Simulation summary

orthorhombic C₄H₆N₂OS in No. 19; r2SCAN+rVV10; first-neighbor distance r(H–N): 1.05 Å; first-neighbor distance r(C–H): 1.08 Å; first-neighbor distance r(C–N): 1.32 Å; first-neighbor distance r(O–S): 1.50 Å
monoclinic CsTlZnF₄ in No. 11; r2SCAN shifted to the HSE06 gap; long-wavelength refractive index: 1.66; electronic part of the relative permittivity (ε_el): 2.75; index of refraction at 589 nm: 1.69; zero-frequency electronic birefringence Δn(0): 0.037; double refraction for 589 nm light: 0.050; constringence: 31
Y2MnRh4P3 in P-4m2; r2SCAN; unscreened plasma frequency: 1.82 eV; rms Fermi velocity ⟨v_F²⟩^(1/2): 2.08 ×10⁵ m/s; ρλ: 35.4 ×10⁻¹⁶ Ω m²; minimum plasma energy ħω_p: 1.80 eV; Drude plasma energy (maximum over directions): 1.86 eV; electrical resistivity times electron mean free path (ρ·λ) for transport along the best axis: 31.3 ×10⁻¹⁶ Ω m²
tetragonal La₅Si₃O in No. 140; r2SCAN; cell volume per atom: 26.2 Å^3/atom